RPBE gives SiC (space group P63mc) (4H polytype, in biaxial tension in (10-10), equal strains in the plane, free along its normal) (remark: past the first instability in r2SCAN) a mean in-plane true stress (at 16% biaxial strain) of 41.4 GPa, a mean in-plane true stress (at 18% biaxial strain) of 41.8 GPa, a mean in-plane true stress (at 20% biaxial strain) of 41.7 GPa and a mean in-plane true stress (at 22% biaxial strain) of 40.8 GPa.
PBEsol on r²SCAN geometries gives interstitially incorporated Au in amorphous Ni50Zr50 (relaxation started from the biggest holes in the network, averaged over sites) (remark: not checked against measurements; a learned potential made the glass; other atoms move most in some hops) a solution energy at the easiest hop's saddle (against bulk Au) of 0.57 eV.
LDA gives the tetragonal P42/nmc phase of ZrO2 with 3.12% of the O sublattice left vacant without charge compensation (epitaxially matched to polar-phase (001) at 0% in-plane biaxial strain, oriented to minimize its own energy, Zr32O62 cell) (remark: the same calculation in r2SCAN+rVV10 missed its lab check) a mean static permittivity (at fixed strain) of 46.5, a static permittivity normal to the film (at fixed strain, with its fourfold axis in the film's plane) of 59.7, a lowest principal static permittivity (at fixed strain) of 19.9, a middle principal static permittivity (at fixed strain) of 58.5 and a highest principal static permittivity (at fixed strain) of 61.1.
HSE06 ΔSCF on r²SCAN+rVV10 geometries gives an N atom (in C9H27N3Sn; bonded to 2 C and Sn) of reacted Sn(iPr)(NMe2)3 (turned into C9H27N3Sn (with H2 from the slab, on O)) on α-cristobalite SiO2(101) surface with 4.9 single silanol groups per nm² (adsorbed at an areal density of 0.61/nm²) (remark: not checked against measurements; other products may be lower) a core-level N 1s binding-energy shift (relative to N bonded to 2 C and Sn in gaseous Sn(iPr)(NMe2)3) of 0.84 eV.